First-principles data

formula & symmetry & system & method & remark & result \\
\hline
β-Ga2O3 & C2/m & C on O's site next to N on O's site, charge +3, at a 3-fold site of O, C1 symmetry, local vibrational mode: the 2nd highest of 2, mainly a stretch of O-C & PBEsol at r2SCAN's lattice & its lab check passed, but had no case like this; the structure may be metastable in r2SCAN & wave number within the harmonic approximation 1063 cm⁻¹ \\
gas-phase dissociation 1-C6H12 → CH3CH2CH2CHCHCH2 + H & - & parent molecule: 1-hexene & ωB97M-V//ωB97X-D3(BJ) & not checked against measurements & BDE at 0 K 3.56 eV \\
one Sb atom on free-standing monolayer 1H-WSe2 with two neighbouring empty Se columns & - & - & RPBE on r2SCAN+rVV10 geometries & the same calculation in r2SCAN+rVV10 missed its lab check & binding energy at the most stable site, relative to the free atom (positive = bound) 2.29 eV; saddle-point energy for permeation relative to the free atom -0.18 eV; most favorable site energy, adatom on the perfect sheet as reference -2.37 eV; transition-state energy for passing through the sheet, relative to an adatom on the pristine sheet -0.26 eV \\
gas-phase reaction OsCp2 + NH3 → OsCp(NH2) + CpH & - & - & ωB97M-V//PBE0-D3(BJ) & not checked against measurements; the saddle lies below the separated products; the barrier from the reactants' complex may be much higher & ΔH‡ (298 K), one step, relative to separated reactants 230.0 kJ/mol; Gibbs free energy of activation at 298 K and 1 bar (one step, relative to separated reactants) 269 kJ/mol; Gibbs free energy of activation at 500 K and 1 bar (one step, relative to separated reactants) 296 kJ/mol; Gibbs free energy of activation at 700 K and 1 bar (one step, relative to separated reactants) 323 kJ/mol \\
Br/Si(100)-(2×1) (two Br per dimer, one on each atom) & - & one impact of a neutral 25 eV Ar atom, incident along the normal, on a line that passes 0.53 Å from Si 2.5 Å below the top and 1.39 Å from Si 3.8 Å below the top, slab at 0 K & r2SCAN molecular dynamics & not checked against measurements; one trajectory, not a mean & number of unhealed bond breaks in the slab 0.00 \\
CaCo2Si2 & I4/mmm & - & PBEsol + Boltzmann transport & the same calculation in r2SCAN missed its lab check & electron-phonon resistivity at 673 K along [100] 35.8 μΩ cm; ρ$_c$(673 K), phonon-limited 21.9 μΩ cm; direction-averaged phonon-limited resistivity at 673 K 29.5 μΩ cm \\
cubic diamond (carbon) & - & Fe$_{i}$, q = -1, 1 unpaired spin, defect density 1e20 cm⁻³, without phonon-carrier scattering & HSE06 (partly with r2SCAN force constants) + T-matrix and Boltzmann transport & the same calculation in r2SCAN missed its lab check on dopants that give free carriers; leaves out scattering by the defect's spin or reorientation; rough, as its spin state depends on the k-points & κ$_{lat}$ at 300 K with defect-induced IFC changes alone (defect mass set to zero) 357 W/(m K) \\
Si dangling bond (backed by three O) with added H near the interface of nitrided SiO2 on Si0.75Ge0.25(110) strained to Si & - & in the amorphous SiO$_2$, 6.1 Å away from interface 1 & r²SCAN & one site in one model; a lower structure may be missing; the same calculation in HSE06 missed its lab check & passivation reaction energy relative to H$_2$ molecules, with the Fermi level at Si$_{0.75}$Ge$_{0.25}$ midgap (negative if exothermic) -1.88 eV \\
Al$_2$O$_3$ on (0001)-oriented Al$_{0.25}$Ga$_{0.75}$N & - & Al atom (bonded to 3 N at 1.86 Å; 2.0 Å from the defect's centre; 6.0 Å into the Al0.25Ga0.75N from the interface at the Ga face (0001) of Al0.25Ga0.75N) at an N vacancy (charge +1; 6.1 Å into the Al0.25Ga0.75N from the interface at the N face (000-1) of Al0.25Ga0.75N) in a stack & HSE06 ΔSCF & atoms' shifts narrowly missed their lab check; one small model of the interface; the glass has partly ordered; the frozen core made Al's shifts 12% off in test molecules & Al 2p BE shift vs. the same atom without the defect 0.87 eV \\
low-density a-InGaZnO$_4$ model with ρ = 5.53 g·cm⁻³ & - & In atom (neighbours O at 2.10, 2.11, 2.17 and 2.24 Å; nearest metal Ga at 2.99 Å; 1.77 Å from the defect) with the most spin in its sphere at an O vacancy (charge +1; the missing O was bonded to 3 In and 1 Ga; nearest metals In at 1.8 Å, Ga at 2.0 Å, In at 2.5 Å, In at 2.6 Å and Zn at 3.2 Å) & HSE06 on r2SCAN geometries & not checked against measurements; a learned potential made the glass; this method's Ga and In couplings were 30 to 70% too small in two measured radicals; the isotropic part lacks core polarization; this form is never the stable one in HSE06 & A$_{iso}$(¹¹⁵In) 2000 MHz; smallest-magnitude eigenvalue of the In-115 hyperfine matrix 1921 MHz; ¹¹⁵In hyperfine interaction along the principal axis of second-strongest coupling 1922 MHz; ¹¹⁵In hyperfine interaction along the principal axis of strongest coupling 2156 MHz \\
W in place of one Si atom in the top plane of the Ni/Si-terminated NiSi(111) surface & - & axes b < a < c & rev-vdW-DF2 & this method missed its lab check on pure metals; a whole plane shifted sideways, so it may depend on the slab's size & substitution energy of W for Si relative to bulk W and bulk Si 2.89 eV; segregation energy relative to the equivalent site 4.9 Å below the surface (negative if this site is favored) -0.10 eV \\
F/InP(110) with 16.3 F atoms nm⁻² adsorbed on the originally clean surface & - & reaction F(g) → F(surface), periodic surface cell, 1.47 nm² in area & RPBE//r2SCAN+rVV10 & r2SCAN+rVV10 missed its lab check on metals; a rebuilt layer, which a real surface needn't reach & mean reaction energy between zero coverage and this coverage -4.01 eV \\
P42/nmc tetragonal Hf$_{0.5}$Zr$_{0.5}$O$_2$, Be on 3.12% of cation sites, compensating O vacancies on 1.56% of O sites & - & coherent with the (111) plane of the polar phase at 0% biaxial strain, in its own most stable orientation, one SQS supercell (Zr$_{16}$Hf$_{15}$BeO$_{63}$) & r2SCAN+rVV10 & this method missed its lab check; the tetragonal cell is distorted, and is tetragonal only on average & mean static relative permittivity at constant strain 63.9; static ε^S$_{33}$ in the film frame, fourfold axis at ~55° to the film normal 40.9; ε$_{min}$^S (static, smallest principal value) 19.9; intermediate principal component of the static permittivity tensor (clamped) 47.7; largest principal static dielectric constant at fixed strain 124.2 \\
a-In-Ga-O (cation ratio In:Ga = 2:1) & - & O atom (bonded to 2 In and 1 Ga; to 2 In and 2 Ga without the defect; 2.08 Å from the defect) at an O vacancy holding one H (charge -1; as H on metal; the missing O was bonded to 2 In and 1 Ga; nearest metals In at 1.4 Å, In at 1.9 Å, Ga at 2.2 Å, In at 3.4 Å and In at 3.4 Å) & r²SCAN & not checked against measurements; a learned potential made the glass; metals trap two of the electrons, and in HSE06 such forms are almost never as stable as charge +1; without the cell's charged background, about 0.2 eV higher per unit of positive charge; with the core hole its sign may differ & O 1s binding energy shift without final-state effects, relative to the O average in the defect-free film -0.61 eV; O 1s binding energy shift in the initial-state approximation, relative to the same atom without the defect -0.10 eV \\
(Mg, Mo)-codoped w-AlN with Mg on 12.5% and Mo on 4.17% of cation sites & - & unstressed, disorder represented by a single Al$_{40}$Mg$_6$Mo$_2$N$_{48}$ quasirandom cell & r2SCAN+rVV10 & - & κ$_⊥$ (static, perpendicular to c, fixed strain) 8.81; ε$_{33}$^S (static) 11.32 \\
alpha-alumina & - & Vac$_{Al}$–F$_{O}$, charge 0, spin 1, about C1 symmetry, nucleus: Al with 6 O at 1.82 to 1.98 Å, 1.93 Å from the atom with the most spin & HSE & the isotropic part lacks core polarization & principal ²⁷Al hyperfine coupling of smallest magnitude -11.0 MHz; intermediate-magnitude principal value of the ²⁷Al hyperfine tensor -12.8 MHz; principal ²⁷Al hyperfine coupling of largest magnitude -13.1 MHz \\
3R-molybdenum disulfide & - & Na$_{Mo}$ & DD-RSH-CAM & a charge may not be stable & (2−/3−) thermodynamic transition level above the valence band edge 1.26 eV; (2−/3−) thermodynamic transition level below the conduction band edge 0.12 eV \\
rutile TiO2 with 4 Sc for Ti and 2 O vacancies in 8 formula units & - & lowest arrangement found, stress-free, space group P1 & GGA-PBEsol & not checked against measurements; the rutile cell is probably only metastable & lowest zone-centre optical mode frequency (22-atom cell, LO–TO splitting neglected) 84 cm⁻¹; highest zone-centre optical phonon frequency in the 22-atom cell without LO-TO splitting 835 cm⁻¹ \\
titanium trialuminide & I4/mmm & free-standing (101) nanofilm (thickness 0.44 nm), D022 structure, 5 atomic layers, both faces Al-terminated and cut 0.87 Å above the next Al layer & RPBE on rescaled r2SCAN geometries & functionals differ widely on its moments & N(E$_F$) 0.547 states/(eV atom) \\
the reaction Ru(cymene)(chd)* → Ru(cyclo[C(C(CH3)2)CHCHC(CH3)CHCH])(chd)* + H* on Ru(0001) precovered with 5.0 H per nm² & - & 1.59 nm² cell, chd: 1,3-cyclohexadiene, cymene: p-cymene & harmonic transition-state theory on optB88-vdW//rev-vdW-DF2 & the same calculation in rev-vdW-DF2 missed its lab check on clean surfaces' barriers; the search may have missed a lower arrangement of the layer; may be too fast, as any rise to the separated fragments isn't counted & decadic logarithm of the forward rate coefficient in s⁻¹ at 200 °C 9.9; decadic logarithm of the forward rate coefficient in s⁻¹ at 300 °C 10.5; decadic logarithm of the forward rate coefficient in s⁻¹ at 400 °C 10.9 \\
gaseous InCl2(NCO) & - & - & PBE0-D3(BJ) & - & μ 1.08 D; HOMO level -9.00 eV; theoretical H-L gap 6.18 eV; zero-point correction 40.2 kJ/mol; standard molar entropy at 298 K 386 J/(mol K); calculated harmonic wavenumber of the strongest IR absorption band 2330 cm⁻¹ \\
gas-phase reaction InH2Me → InHMe + H & - & - & r2SCAN-D4//PBE0-D3(BJ) & not checked against measurements & bond dissociation energy at 298 K (as an enthalpy) 287.4 kJ/mol \\
hydroxylated rutile SnO2(110), with 4.7 terminal OH and 4.7 bridging OH per nm² & - & surface O atom (bonded to Sn, and to Hf of the adsorbate; level with the adsorbate-free surface's top heavy atom) beside the adsorbed product of the step O-H* + HfCl4 → O-HfCl3* + HCl, at a coverage of 0.78/nm² & PBEsol ΔSCF on r2SCAN+rVV10 geometries & its lab check passed, but had no case like this; the product may have lower forms & oxygen 1s ionisation energy referred to the adsorbate-free surface's vacuum level after calibration against a single measured line 535.22 eV; ΔBE(O 1s) vs. the substrate peak -0.72 eV \\
amorphous InGaZnO_x (In/Ga/Zn molar ratio 5/1/6) & - & O atom (bonded to 2 In and 2 Zn; 3.69 Å from the defect) at an O vacancy holding one H (charge -1; as H on metal; the missing O was bonded to 3 In; nearest metals In at 1.9 Å, In at 2.2 Å, In at 2.4 Å, In at 2.5 Å and Ga at 3.6 Å) & HSE06 on r2SCAN geometries & such values missed their lab check; a learned potential made the glass; it may ionize in a larger cell; metals trap two of the electrons, and in HSE06 such forms are almost never as stable as charge +1; includes a lasting rearrangement of the glass & ¹⁷O quadrupole coupling C_Q (eQV_zz/h) -2.39 MHz \\